According to DFT-r2SCAN, TiNbB₄ (Cmcm) has a ΔE_f of -1.0 eV per atom. At the r2SCAN+U level, AgVO₃ (R3c) shows a ΔE_f of -1.6 eV per atom.